Formula  Symmetry  System  Method  Remark  Result
gas-phase reaction SiH3(NH2) → SiH2 + NH3  -  -  ωB97M-V//PBE0-D3(BJ)  not checked against measurements  activation enthalpy at 298 K (one step) 301.1 kJ/mol; Gibbs energy of activation at 298 K and 1 bar (one step) 301 kJ/mol; Gibbs energy of activation at 500 K and 1 bar (one step) 301 kJ/mol; Gibbs energy of activation at 700 K and 1 bar (one step) 301 kJ/mol
B1 MgO with 4 substitutional Be on the Mg sublattice per 16-formula-unit supercell  -  pseudomorphic (001) film on TiN, one SQS supercell, P1 symmetry  HSE06 on r²SCAN+rVV10 geometries  not checked against measurements  calculated band gap 6.34 eV
aqueous cleavage of the Si-O bond of Si(OH)3-OSi(OH)3 (a cluster model of SiO2) by water (helped by NH4⁺)  -  3 additional explicit water molecules, 1 M etchant, associative mechanism  r²SCAN-D4/SMD//B3LYP-D4  this method missed its lab check  Gibbs energy barrier at 25 °C (largest rise from the reactants or any minimum reached first) 72.1 kJ/mol; log10 of the Eyring rate per bond in s⁻¹ (25 °C, 1 mol/L of etchant) 0.2
a-SiO₂ (1.4 free OH nm⁻²)  -  etch step (*O)3Si(OH) + HCl(g) → (*O)2SiCl(OH) + *OH (HCl breaking the Si-O back bond), Si site with initial Si-O bond lengths of 1.62, 1.64, 1.64 and 1.66 Å, cleavage of the 1.66 Å bond, 1.45 nm² surface cell  r²SCAN+rVV10  not checked against measurements; one patch of a glass that a learned potential made; one site of one small amorphous model; other bonds change too; the surface is metastable, as it has a lower form  reaction energy (from the separated reactants to the product) -1.52 eV
gaseous Si(OEt)  -  name: ethoxosilicon  binary-encounter-Bethe (BEB) theory on Hartree-Fock orbitals with an ωB97M-V threshold  not checked against measurements  peak total electron-impact ionization cross section 10.4 Å²; electron energy at the peak of the ionization cross section 69 eV
Hf₀.₅Zr₀.₅O₂ (Pca2₁) doped with Ce at 6.25% of the cation sublattice  -  biaxially strained (-1%) (001) film, single Hf₁₅Zr₁₅Ce₂O₆₄ SQS, coherent polarization reversal by exchange of the polar and nonpolar spacer layers  HSE06 on r²SCAN+rVV10 geometries  not checked against measurements  switching barrier 48.8 meV per formula unit
one Si atom replacing C in the vicinity of the SiO₂/4H-SiC(11̄00) interface  -  a-SiO₂ side, 0.2 Å from interface 1, local coordination 1 O + 3 Si  DFT-HSE06  one site in one model; shallow levels aren't counted  stable charge with the Fermi level at the VBM of 4H-SiC 1 e; stable charge with the Fermi level at the CBM of 4H-SiC 0.00 e
Si₂O≡Si• centre near the interface of SiO₂ on Si₀.₇₅Ge₀.₂₅(001) pseudomorphically strained to Si  -  0.7 Å into the Si0.75Ge0.25 from interface 2, total charge 0, reaction: Si-H + H′2 → Si-H′ + HH′  r²SCAN + harmonic transition-state theory  one path at one site in one model; the products have a lower arrangement; only H's modes are counted; no tunnelling; the same calculation in HSE06 missed its lab check  kinetic isotope effect on the reverse rate, hydrogen over deuterium (at 125 °C) 2.4; kinetic isotope effect on the reverse rate, hydrogen over deuterium (at 400 °C) 2.1
Zr₂Si  I4/mcm, #140  Zrᵢ defect  DFT-PBEsol  the same calculation in r2SCAN missed its lab check on diffusion in compounds; a lower path may exist  migration barrier (in the basal plane) 0.29 eV; activation energy of diffusion, formation plus migration (in the basal plane, stoichiometric crystal at 300 °C) 6.16 eV
reaction P2* → 2 P* on Al-terminated γ-TiAl(110)  -  -  harmonic transition-state theory on rev-vdW-DF2  this method missed its lab check on barriers  log10 of the forward rate constant in s⁻¹ (200 °C) 7.9; log10 of the forward rate constant in s⁻¹ (300 °C) 8.8; log10 of the forward rate constant in s⁻¹ (400 °C) 9.5; log10 of the backward rate constant in s⁻¹ (300 °C, per site at unit coverages) 9.4
gas-phase reaction Ti(OEt)4 → TiH(OEt)3 + MeCHO  -  -  transition-state theory on ωB97M(2)//PBE0-D3(BJ)  not checked against measurements; the saddle lies below the separated products  log10 of the high-pressure rate constant in s⁻¹ (200 °C) -9.9; log10 of the high-pressure rate constant in s⁻¹ (300 °C) -5.9; log10 of the high-pressure rate constant in s⁻¹ (400 °C) -3.0
the reaction Ta(CH3)3Cl2* + SiH3* → Ta(CH3)3Cl* + SiH3Cl* on Si-terminated TaSi2(10-12)  -  -  RPBE//rev-vdW-DF2  this method puts whole depositions too far uphill  reaction energy (each species adsorbed separately) -0.19 eV
one added water molecule (whole or as two hydroxyls) in amorphous In-Ga oxide (In:Ga = 1:1)  -  at a site beside a void where it rests at charge 0 as two hydroxyls, with O bonded to In at 2.12 Å, In at 2.17 Å, and O bonded to Ga at 1.99 Å, Ga at 2.09 Å, In at 2.27 Å  DFT-HSE06  a learned potential made the glass; not checked against measurements, and a related check on crystals missed; one site in one model; includes a lasting rearrangement of the glass  energy as two hydroxyls less that as the whole molecule -0.06 eV
gas-phase proton-transfer reaction Al(CH₃)₃ + CH₃OH → Al(CH₃O)(CH₃)₂ + CH₄  -  -  r²SCAN-D4//ωB97X-D3(BJ)  the same calculation in ωB97M-V missed its lab check on activation energies  activation enthalpy at 298 K (from separated reactants, singlet path) -40.3 kJ/mol
gas-phase reaction Ti(MeCp)(OiPr)3 → Ti(MeCp)(OiPr)2 + OiPr  -  -  ωB97M(2)//PBE0-D3(BJ)  not checked against measurements  bond dissociation enthalpy at 298 K 377.9 kJ/mol
pristine Ru(0001)  -  bis(ethylcyclopentadienyl)ruthenium adsorbed on a full inhibitor layer of 3-hexyne (bound by hexyne → C6H9* + ½ H2; 3.2 per nm²), A = 1.57 nm² per cell  r²SCAN+rVV10  not checked against measurements  molecular adsorption energy (negative if bound) -0.77 eV
elementary step CH₃N(C)CHCN(CH₂)CH₃* + * → CH₃N(C)CHCN(CH)CH₃* + H* on Co(0001)  -  -  rev-vdW-DF2  this method missed its lab check  activation barrier from the adsorbed reactant 0.44 eV
m-HfO₂  -  Cd_Hf defect  DD-RSH-CAM  -  transition level above valence band (0/-2) 1.93 eV; transition level below conduction band (0/-2) 4.85 eV
SiFI₂* decomposition to SiFI* + I* on the Si termination of C49-TiSi₂(021) in the a < c < b cell setting  -  -  harmonic transition-state theory on optB88-vdW//rev-vdW-DF2  the same calculation in rev-vdW-DF2 missed its lab check on barriers; no saddle, as the path falls straight to the products  log10 of the forward rate constant in s⁻¹ (200 °C) 11.0; log10 of the forward rate constant in s⁻¹ (300 °C) 11.2; log10 of the forward rate constant in s⁻¹ (400 °C) 11.3; log10 of the backward rate constant in s⁻¹ (300 °C, per site at unit coverages) 4.5
InP  -  (Hᵢ–V_In) defect complex, charge -2, atom: P with 1 H at 1.42 Å and 3 In at 2.56 Å, 1.4 Å from the defect  HSE06 ΔSCF on r²SCAN geometries  such values missed their lab check, which had only other elements; one k-point can split like atoms by about 0.3 eV  core-level P 2p binding-energy shift (relative to the perfect crystal) 0.00 eV
aqueous cleavage of the Si-O bond of Si(CH=CH2)(OH)2-OSiH3 (a cluster model of a low-k film or a silane's monolayer) by acid hydrolysis with H3O⁺  -  3 additional explicit water molecules, 1 M etchant, associative mechanism  r²SCAN-D4/SMD//B3LYP-D4  this method missed its lab check; a structure keeps a stray imaginary mode; probably too high, as the hydronium must stay beside the bond  Gibbs energy of the second transition state relative to the separated reactants (Si-O breaks and H transfer, 25 °C) 82.1 kJ/mol
free-standing (1̄11) slab of monoclinic (P21/c) ZrO₂ with 3 cation layers  -  before adsorption  one-shot HSE06 on r²SCAN+rVV10 orbitals and geometries  not checked against measurements  surface energy (mean of both faces) 1.05 J/m²; energy relative to the bulk monoclinic (P21/c) phase 483.0 meV per cation
wurtzite AlN with Gd on 25% of the cation sites  -  stress-free, one quasi-random Al36Gd12N48 cell, uniform polarization reversal through the layered hexagonal structure  DFT (LDA)  not checked against measurements  switching barrier 234.1 meV per formula unit; energy of the reversed state relative to the start, with the dopants left in place 11.4 meV per formula unit
gaseous RhS2  -  name: rhodium disulfide  ωB97M-V without VV10//ωB97X-D3(BJ)  not checked against measurements; a ground state's spin is unsure; a species has a lower, rearranged form  mean static electronic polarizability 13.2 Å³
AlH(CH₃)Cl* → AlH(CH₃)* + Cl* on the Al-terminated RuAl(100) surface  -  -  rev-vdW-DF2  -  Al-Cl distance in the transition state (breaking bond) 3.52 Å; magnitude of the transition state's imaginary frequency (rigid slab) 28 cm-1; net Bader charge on the adsorbate in the transition state -0.53 e; zero-point correction to the forward barrier -0.02 eV
NiSi(010) (clean surface, Pnma indexing, b = shortest axis)  -  Al atom (in C2H6Al; bonded to H and 2 C, and to 2 Ni of the surface) of reacted AlMe3 (split into C2H6Al (on Ni and Si) and CH3 (on Si)), adsorbed at an areal density of 0.89/nm²  RPBE ΔSCF on r²SCAN+rVV10 geometries  not checked against measurements; the thin slab distorts; the surface is metastable, as it has a lower form; other products may be lower  core-level Al 2p3/2 binding-energy shift (relative to Al bonded to 3 C in gaseous AlMe3, after adding the adsorbate-free surface's work function) -2.36 eV
GaN  -  (Hᵢ–Li_Ga) defect complex, charge -1, C3v symmetry, local vibrational mode: the 6th highest of 6, in a phonon gap  DFT-r2SCAN  its lab check passed, but had no case like this  harmonic wavenumber 393 cm-1
a Si vacancy near the interface of Si3N4 on Si(001)  -  3.8 Å into the Si from interface 2, at a site bonded to 4 Si  HISS  one site in one model; includes a wider rearrangement of the stack; not converged with the cell's size; the same calculation in HSE06 missed its lab check  transition level above valence band of Si (+1/0) 0.14 eV
Si(OH)F₂–CH₃ + HF₂⁻(aq) (Si–C cleavage, low-k SiCOH cluster model)  -  3 additional explicit water molecules, 1 M etchant, associative mechanism  ωB97M-V/SMD//B3LYP-D4  this method missed its lab check  Gibbs energy of the reactant complex relative to the separated reactants (25 °C) 21.6 kJ/mol; Gibbs energy of the first transition state relative to the separated reactants (Si-F forms, 25 °C) 29.7 kJ/mol; Gibbs energy of the first intermediate relative to the separated reactants (adduct, 25 °C) 15.2 kJ/mol; Gibbs energy of the second transition state relative to the separated reactants (Si-F forms and H transfer, 25 °C) 71.0 kJ/mol; Gibbs energy of the second intermediate relative to the separated reactants (adduct, 25 °C) 67.2 kJ/mol; Gibbs energy of the third transition state relative to the separated reactants (3 H transfers, 25 °C) 74.6 kJ/mol
reaction TiBr4* + SiH3* → TiBr3* + SiH3Br* on Si-terminated TiSi(210) (axes b < c < a)  -  -  rev-vdW-DF2  this method missed its lab check; a lower minimum lies just before the saddle  activation barrier from the separately adsorbed reactants 0.75 eV
bare, flat fcc Ir(332) surface  -  primitive in-plane cell  PBEsol + Boltzmann transport  the same calculation in r2SCAN missed its lab check  diffuseness 1 - p of electron scattering (share of drift momentum lost, 0 if specular) 0.789; added resistivity times thickness per surface of a thick film (averaged over current directions) 4.83 μΩ cm nm; added resistivity times thickness per surface of a thick film (current along [1-10]) 3.65 μΩ cm nm; added resistivity times thickness per surface of a thick film (current along [11-3]) 6.02 μΩ cm nm; diffuseness 1 - p of electron scattering (share of drift momentum lost, 0 if specular) (before relaxation) 0.764; added resistivity times thickness per surface of a thick film (if it were fully diffuse) 6.12 μΩ cm nm
ZrCl4 adsorbed on a free monolayer of MoS2  -  coverage 0.72 per nm², intact  ωB97M-V//r²SCAN+rVV10  not checked against measurements  adsorption energy (negative if bound) -0.55 eV